Fe3Co2Ni (space group P-3m1)
functional: SevenNet-0 (machine-learned potential)
elastic constant C11: 163.3 GPa
elastic constant C12: 79.35 GPa
elastic constant C13: 50.09 GPa
elastic constant C33: 206.3 GPa
elastic constant C44: 18.61 GPa

fcc indium
functional: CHGNet 0.3.0 (machine-learned potential)
elastic constant C11: 36.36 GPa
elastic constant C12: 34.01 GPa
elastic constant C44: -1.21 GPa

Au7Pd3Sn2Bi3 (space group P3m1)
functional: PET-OMAD-S (machine-learned potential)
elastic constant C11: 113.8 GPa
elastic constant C12: 108.2 GPa
elastic constant C13: 78.33 GPa
elastic constant C33: 137.5 GPa
elastic constant C44: 6.94 GPa

PbClI (space group F-43m)
functional: MACE-MPA-0 (machine-learned potential)
remark: doubtful: the cell is unstable against strain in DFT
elastic constant C11: 56.38 GPa
elastic constant C12: 16.50 GPa
elastic constant C44: -22.44 GPa

ZrSiC2 (space group P3m1)
functional: PET-OMAD-S (machine-learned potential)
elastic constant C11: 283.0 GPa
elastic constant C12: 95.83 GPa
elastic constant C13: 91.75 GPa
elastic constant C33: 344.5 GPa
elastic constant C44: -8.26 GPa

niobium metal (space group Fm-3m)
functional: revPBE
remark: doubtful: the cell is unstable against strain in DFT
elastic constant C11: -11.93 GPa
elastic constant C12: 243.9 GPa
elastic constant C44: -44.73 GPa

Ru2Cu (space group Fm-3m), in the unit cell of Al2Cu
functional: PET-OMat-S (machine-learned potential)
elastic constant C11: 92.09 GPa
elastic constant C12: 129.4 GPa
elastic constant C44: -233.0 GPa

Ca2ZrVS6 (space group P-3m1)
functional: SevenNet-l3i5 (machine-learned potential)
elastic constant C11: 62.70 GPa
elastic constant C12: 32.42 GPa
elastic constant C13: 18.23 GPa
elastic constant C33: 91.62 GPa
elastic constant C44: -83.57 GPa

DyPtBi (space group F-43m)
functional: DFT-PBEsol
elastic constant C11: 136.8 GPa
elastic constant C12: 65.82 GPa
elastic constant C44: 40.33 GPa
Poisson's ratio (Hill average): 0.313
longitudinal speed of sound in a polycrystal: 3.325 km/s
transverse speed of sound in a polycrystal: 1.736 km/s

magnesium metatitanate (space group P4mm)
functional: rev-vdW-DF2
remark: doubtful: the cell is unstable against strain in DFT
elastic constant C11: 171.1 GPa
elastic constant C12: 37.30 GPa
elastic constant C13: 46.14 GPa
elastic constant C33: 70.66 GPa
elastic constant C44: -165.0 GPa

zirconium orthosilicate (space group F-43m), in the unit cell of TiSiO4
functional: DFT-PBE
elastic constant C11: 163.8 GPa
elastic constant C12: 166.3 GPa
elastic constant C44: 0.07 GPa

NiAl2 (space group Fm-3m)
functional: EAM (force field)
elastic constant C11: 122.0 GPa
elastic constant C12: 81.54 GPa
elastic constant C44: -4.31 GPa

Fe3AlSi (space group Pm-3m)
functional: PET-OMat-S (machine-learned potential)
elastic constant C11: 298.5 GPa
elastic constant C12: -15.85 GPa
elastic constant C44: -0.65 GPa

GaBAsSb (space group P3m1)
functional: DFT (LDA)
remark: doubtful: the cell is unstable against strain in DFT
elastic constant C11: 135.2 GPa
elastic constant C12: 70.02 GPa
elastic constant C13: 44.42 GPa
elastic constant C33: 76.59 GPa
elastic constant C44: -19.84 GPa

Pd4GeSi (space group P-6m2)
functional: SevenNet-0 (machine-learned potential)
elastic constant C11: 143.9 GPa
elastic constant C12: 245.7 GPa
elastic constant C13: 130.9 GPa
elastic constant C33: 219.1 GPa
elastic constant C44: 26.64 GPa

ferrous selenide (space group Fm-3m), at p = 3 GPa
functional: SevenNet-0 (machine-learned potential)
elastic constant C11: 145.9 GPa
elastic constant C12: 30.46 GPa
elastic constant C44: -14.70 GPa